SiOCN glass (H atomic fraction 11%, model stoichiometry Si<sub>40</sub>O<sub>40</sub>N<sub>18</sub>C<sub>10</sub>H<sub>14</sub>), reaction Si-C + H2 → Si-H + H-C of one molecule with one Si-C bond, at one 1.93 Å bond picked as typical, with the attacked Si bonded to 1 O, 1 N and 2 C, and the leaving C to 4 Si at angles of 102°, 107° and 113° to the bond
functional: rev-vdW-DF2 on r2SCAN+rVV10 geometries
remark: the same calculation in r2SCAN+rVV10 missed its lab check on reaction energies; the glass is a bond-switching model
ΔE<sub>r</sub> with respect to the isolated gas molecule and the empty glass host (exothermic if < 0): 1.25 eV

the reaction WBr2* → WBr* + Br* on Si-terminated tetragonal WSi2(112)
functional: rev-vdW-DF2
remark: this method puts whole depositions too far uphill
reaction energy relative to isolated adsorbed species, without coadsorbate interactions: -0.28 eV

amorphous La2Si2O7, reaction La-O + H2O → La-OH + H-O of one molecule with one La-O bond, at one 2.75 Å bond picked for a low transition state, with the attacked La bonded to 8 O, and the leaving O to 1 Si and 2 La at angles of 92° and 98° to the bond
functional: r2SCAN+rVV10
remark: this method missed its lab check on reaction energies; a learned potential made the glass; other bonds change too; the search is unsure in glasses with a metal; the attacked bond doesn't fully break; the product is barely a minimum
ΔE<sub>r</sub> with respect to the isolated gas molecule and the empty glass host (exothermic if < 0): -0.82 eV

*CH<sub>3</sub>N(CH<sub>3</sub>)CCH<sub>2</sub> → *CH<sub>3</sub>N(CH<sub>3</sub>)CCH + *H on the Al/Ni-terminated NiAl(110) facet
functional: rev-vdW-DF2
remark: not checked against measurements
reaction energy relative to isolated adsorbed species, without coadsorbate interactions: 0.16 eV

MoO<sub>2</sub>Cl<sub>2</sub>* dissociation to MoO<sub>2</sub>Cl* and Cl* on the Mo/N termination of β-Mo<sub>2</sub>N(001)
functional: RPBE//rev-vdW-DF2
remark: this method puts whole depositions too far uphill
reaction energy relative to isolated adsorbed species, without coadsorbate interactions: 0.31 eV

methyl-terminated amorphous SiO<sub>2</sub> with residual OH (2.8 Si-CH<sub>3</sub> and 1.4 OH per nm²), a model of SiOCH, reaction O-H* + CoCp2 → O-Co(C5H5)* + CpH (CoCp2 = bis(cyclopentadienyl)cobalt), 1.45 nm² periodic slab model
functional: rev-vdW-DF2//r2SCAN+rVV10
remark: not checked against measurements; its electronic state is in doubt; one patch of a glass that a learned potential made; the slab may have a lower form
ΔE<sub>r</sub> for non-interacting reactants going to non-interacting products: 1.31 eV
E<sub>des</sub> of the gaseous product: 1.60 eV

Al(CH<sub>3</sub>)<sub>2</sub>Cl* + IrCl(CO)<sub>3</sub>* -> Al(CH<sub>3</sub>)<sub>2</sub>Cl<sub>2</sub>* + Ir(CO)<sub>3</sub>* on Al/Ir-terminated IrAl (110)
functional: rev-vdW-DF2
remark: this method puts whole depositions too far uphill
reaction energy relative to isolated adsorbed species, without coadsorbate interactions: -0.01 eV

reaction OH* → H* + O* on Al-terminated RuAl(100) precovered with 20.5 O per nm², periodic surface cell of 1.07 square nanometres
functional: RPBE//rev-vdW-DF2
remark: not checked against measurements; the surface itself rearranges; the layer rearranges into a higher form than its reference, and a lower one may exist; an adsorbed state may be short-lived; the layer has a lower arrangement that the search missed; may include a further rebuilding of the surface
reaction energy relative to isolated adsorbed species, without coadsorbate interactions: 0.61 eV

the reaction Ta(NH3)Cl3* → Ta(HCl)(NH2)Cl2* on N-terminated ε-TaN(10-11)
functional: optB88-vdW//rev-vdW-DF2
remark: this method puts whole depositions too far uphill
reaction energy relative to isolated adsorbed species, without coadsorbate interactions: 1.33 eV

the reaction PH2* → PH* + H* on Mo(110)
functional: r2SCAN+rVV10//rev-vdW-DF2
remark: not checked against measurements
reaction energy relative to isolated adsorbed species, without coadsorbate interactions: -1.18 eV

bond scission of adsorbed CH<sub>2</sub>C(C)CH<sub>2</sub> that gives CH<sub>2</sub>C(C)CH* and H* on ruthenium (10-15)
functional: rev-vdW-DF2
remark: not checked against measurements
reaction energy relative to isolated adsorbed species, without coadsorbate interactions: 0.58 eV

bare W(110), reaction Al(iBu)3 → C12H26Al* + H* (by C-H scission; Al(iBu)3 = triisobutylaluminium), 1.48 nm² cell
functional: rev-vdW-DF2//r2SCAN+rVV10
remark: not checked against measurements
energy of the adsorbed products relative to the separated reactants, with surface annealing: -3.55 eV

C<sub>2</sub>H<sub>6</sub>* → C<sub>2</sub>H<sub>5</sub>* + H* on the Al-terminated Al<sub>3</sub>Ti(110) surface
functional: RPBE//rev-vdW-DF2
remark: not checked against measurements
reaction energy relative to isolated adsorbed species, without coadsorbate interactions: 0.79 eV

a-HfO<sub>2</sub> with a surface OH coverage of 6.7 per nm², reaction O-H* + HfCl4 → O-HfCl3* + HCl at a full inhibitor layer of butylamine (bound by BuNH2 + OH* → C4H10N* + H2O; 4.2 per nm²), less one molecule per cell,, 1.19 nm² periodic slab model
functional: rev-vdW-DF2//r2SCAN+rVV10
remark: not checked against measurements; one patch of a glass that a learned potential made; the separated products may be too high
ΔE<sub>r</sub> for non-interacting reactants going to non-interacting products: -0.83 eV

the reaction BF2* → BF* + F* on Ir(111)
functional: r2SCAN+rVV10//rev-vdW-DF2
remark: not checked against measurements
reaction energy relative to isolated adsorbed species, without coadsorbate interactions: 0.63 eV

the reaction AlClI3* → AlI3* + Cl* on Al/Rh-terminated RhAl(110)
functional: RPBE//rev-vdW-DF2
remark: this method puts whole depositions too far uphill
reaction energy relative to isolated adsorbed species, without coadsorbate interactions: -0.19 eV

cyclo[CH<sub>2</sub>CH<sub>2</sub>CH<sub>2</sub>CH<sub>2</sub>CH<sub>2</sub>]* → cyclo[CH<sub>2</sub>CH<sub>2</sub>CH<sub>2</sub>CH<sub>2</sub>CH]* + H* on Co(0001)
functional: rev-vdW-DF2
remark: not checked against measurements
reaction energy relative to isolated adsorbed species, without coadsorbate interactions: 0.00 eV

scission of SiH<sub>3</sub>I* into SiH<sub>3</sub>* and I* on the (011) face of IrSi terminated by Si (axes b < a < c)
functional: optB88-vdW//rev-vdW-DF2
remark: not checked against measurements
reaction energy relative to isolated adsorbed species, without coadsorbate interactions: -1.50 eV

amorphous Si3N4 with 4.3 NH2 and 4.3 NH per nm², reaction N-H* + Hf(OiPr)4 → N-Hf(OiPr)3* + iPrOH (Hf(OiPr)4 = tetraisopropoxohafnium), 2.33 nm² cell
functional: r2SCAN+rVV10
remark: not checked against measurements; its edge-sharing tetrahedra may be unusually reactive; one patch of a glass that a learned potential made; the slab has a lower form
final-state energy with products adsorbed, relative to reactants at infinite separation: -1.28 eV
ΔE<sub>r</sub> for non-interacting reactants going to non-interacting products: -0.59 eV
E<sub>des</sub> of the gaseous product: 0.69 eV

reaction RhCl3* + Si* → RhCl2* + SiCl* on Si-terminated MnP-type RhSi(011) (axes b < a < c)
functional: optB88-vdW//rev-vdW-DF2
remark: this method puts whole depositions too far uphill
reaction energy relative to isolated adsorbed species, without coadsorbate interactions: -0.44 eV

amorphous phase of InGaZnO<sub>4</sub>, reaction Zn-O + H2O → Zn-OH + H-O of one molecule with one Zn-O bond, mean of representative bonds, n = 3
functional: PBE0-D3(BJ) on r2SCAN+rVV10 geometries
remark: the same calculation in r2SCAN+rVV10 missed its lab check on reaction energies; a learned potential made the glass; the search is unsure in glasses with a metal; many such bonds gave no path; at some sites the attacked bond doesn't fully break; at some sites it includes a lasting rearrangement of the glass
ΔE<sub>r</sub> with respect to the isolated gas molecule and the empty glass host (exothermic if < 0): 0.79 eV

reaction Ti(CH3CH(CH3)O)3(NH3)* → Ti(CH3CH(CH3)O)3* + NH3* on N/Ti-terminated TiN(100)
functional: rev-vdW-DF2
remark: this method puts whole depositions too far uphill
reaction energy relative to isolated adsorbed species, without coadsorbate interactions: 0.08 eV

wz-CoO(0001) with 5.7 bridging OH nm⁻², as a model of the native oxide on cobalt, reaction [C2H3O2]* + Hf(NMe2)4 → NMe2* + [C2H3O2]Hf(NMe2)3* (Hf(NMe2)4 = tetrakis(dimethylamido)hafnium) at a full inhibitor layer of acetic acid (bound by AcOH + OH* → C2H3O2* + H2O; 5.7 per nm²), less one molecule per cell,, 1.40 nm² periodic slab model
functional: HSE06-D3(BJ)//r2SCAN+rVV10
remark: not checked against measurements; other bonds change too
final-state energy with products adsorbed, relative to reactants at infinite separation: 0.11 eV

Si<sub>0.75</sub>Ge<sub>0.25</sub>(001)-2×1 with co-adsorbed H on surrounding sites, reaction Cl* + H* → HCl(g) (recombinative desorption) at neighbouring atoms of two dimers in one row (Si-Cl and Si-H), 2.41 nm² simulation cell
functional: rev-vdW-DF2//r2SCAN+rVV10
remark: not checked against measurements; one random arrangement of the alloy
overall reaction energy, products separated: 3.11 eV
reaction energy to the adsorbed products, before desorption: 2.86 eV
desorption energy of the gas-phase product: 0.25 eV

Si<sub>36</sub>O<sub>75</sub>H<sub>6</sub> model of amorphous SiO<sub>2</sub> with a 1:6 OH-to-Si ratio, reaction Si-O + HF → Si-F + H-O of one molecule with one Si-O bond, one bond chosen as representative, 1.61 Å long, coordination 4 O at the attacked Si and 2 Si at the leaving O, angle at that O 156°
functional: r2SCAN on r2SCAN+rVV10 geometries
remark: the same calculation in r2SCAN+rVV10 missed its lab check on reaction energies; the glass is a bond-switching model; the attacked bond doesn't fully break
ΔE<sub>r</sub> with respect to the isolated gas molecule and the empty glass host (exothermic if < 0): 0.12 eV

H–N bond scission of NH* to H* + N* over the Co/Si termination of CoSi(100)
functional: optB88-vdW//rev-vdW-DF2
remark: not checked against measurements
reaction energy relative to isolated adsorbed species, without coadsorbate interactions: 0.68 eV

reaction Sc(CH3NC(CH3)NCH2)* → Sc* + CH3NC(CH3)NCH2* on Al/Sc-terminated Al3Sc(111) precovered with 12.1 N per nm², periodic surface cell of 1.16 square nanometres
functional: optB88-vdW//rev-vdW-DF2
remark: this method puts whole depositions too far uphill; the surface itself rearranges; the layer rearranges into a lower form than its reference; the layer rearranges into a higher form than its reference, and a lower one may exist; the layer has a lower arrangement that the search missed; may include a further rebuilding of the surface
reaction energy relative to isolated adsorbed species, without coadsorbate interactions: -0.18 eV

a-Al<sub>2</sub>O<sub>3</sub> with a surface OH coverage of 7.2 per nm², reaction O-H* + Ru(cymene)(chd) → O-Ru(cymene)(chd·H)* (Ru(cymene)(chd) = (1,3-cyclohexadiene)(p-cymene)ruthenium), 1.11 nm² periodic slab model
functional: optB88-vdW//r2SCAN+rVV10
remark: not checked against measurements; one patch of a glass that a learned potential made; the slab has a lower form
final-state energy with products adsorbed, relative to reactants at infinite separation: -0.87 eV

surface reaction CHOH* → HCO* + H* on the Al-terminated γ-TiAl(110) surface
functional: r2SCAN+rVV10//rev-vdW-DF2
remark: not checked against measurements; the slab's lower magnetic state isn't used
reaction energy relative to isolated adsorbed species, without coadsorbate interactions: -1.32 eV

elementary step RuH<sub>2</sub>(PF<sub>3</sub>)<sub>4</sub>* → RuH<sub>2</sub>(PF<sub>3</sub>)<sub>3</sub>* + PF<sub>3</sub>* on the Ru/Si-terminated (110) surface of RuSi in the CsCl structure type
functional: optB88-vdW//rev-vdW-DF2
remark: this method puts whole depositions too far uphill
reaction energy relative to isolated adsorbed species, without coadsorbate interactions: -2.11 eV

bond scission of adsorbed CF<sub>2</sub>C(O)CHC(CF<sub>2</sub>)O that gives CF<sub>2</sub>C(O)CHC(CF)O* and F* on copper (111)
functional: RPBE//rev-vdW-DF2
remark: not checked against measurements
reaction energy relative to isolated adsorbed species, without coadsorbate interactions: 0.31 eV

CH<sub>3</sub>C(CH<sub>2</sub>)CH<sub>3</sub>* → CH<sub>3</sub>C(CH<sub>2</sub>)CH<sub>2</sub>* + H* on the Si-terminated Mo<sub>3</sub>Si(110) surface
functional: optB88-vdW//rev-vdW-DF2
remark: not checked against measurements
reaction energy relative to isolated adsorbed species, without coadsorbate interactions: 0.09 eV